DFT results

VCo3 (Pm-3m), Ag substituting for Co, 1 in 24 | r2SCAN meta-GGA | lattice constant a: 3.500 Å | mean distance from the doped site to its 12 nearest neighbours: 2.551 Å | change in volume per atom: 2.117 %
Ni2VSi3 (P-4m2), Bi atom occupying a Si lattice site (Bi_Si) (site 1 of 3), 16.7% Bi | DFT (PBEsol) | lattice constant a: 3.885 Å | lattice constant c: 5.682 Å | mean distance from the doped site to its 4 nearest neighbours: 2.552 Å | change in volume per atom: 8.803 %
In14Ni3Pd3 (R3m) | r2SCAN meta-GGA | lattice constant a: 13.22 Å | lattice constant c: 8.084 Å
AlZr3C2 MAX phase (P63/mmc), Sc atom occupying a Zr lattice site (Sc_Zr) (3-fold site), 16.7% Sc | r2SCAN meta-GGA | lattice constant a: 3.328 Å | lattice constant c: 20.07 Å | mean distance from the doped site to its 3 nearest neighbours: 2.273 Å | change in volume per atom: 0.237 %
Sc4As3Se (Cmmm) | r2SCAN meta-GGA | lattice constant a: 7.740 Å | lattice constant b: 10.94 Å | lattice constant c: 3.867 Å
Al2CuIr (Fm-3m) | r2SCAN meta-GGA | lattice constant a: 5.972 Å
CsCl-type PdMn, Co atom occupying a Pd lattice site (Co_Pd), 1 in 16 | DFT (PBEsol) | lattice constant a: 3.036 Å | mean distance from the doped site to its 8 nearest neighbours: 2.542 Å | change in volume per atom: -1.419 %
AlGa3In2P6 (Pm), Zn atom occupying a Ga lattice site (Zn_Ga) (site 2 of 3), 1 in 6 | r2SCAN meta-GGA | lattice constant a: 6.886 Å | lattice constant b: 3.934 Å | lattice constant c: 9.739 Å | mean distance from the doped site to its 4 nearest neighbours: 2.387 Å | change in volume per atom: -0.264 %
zircon-type ScVO4 (I41/amd), Hf substituting for V, 1 in 8 | r2SCAN meta-GGA | lattice constant a: 6.792 Å | lattice constant c: 6.221 Å | mean distance from the doped site to its 4 nearest neighbours: 1.929 Å | change in volume per atom: 2.033 %
Ca2Pd (P31m), Ag substituting for Pd (site 2 of 2), 1 in 9 | r2SCAN meta-GGA | lattice constant a: 8.011 Å | lattice constant c: 4.412 Å | mean distance from the doped site to its 9 nearest neighbours: 3.259 Å | change in volume per atom: 1.323 %
Nb6RuIn (Pm-3), Ir substituting for Ru, 1 in 4 | r2SCAN meta-GGA | lattice constant a: 5.219 Å | mean distance from the doped site to its 12 nearest neighbours: 2.899 Å | change in volume per atom: 0.031 %
RhNaFr2F6 (Fm-3m) | r2SCAN meta-GGA | lattice constant a: 8.864 Å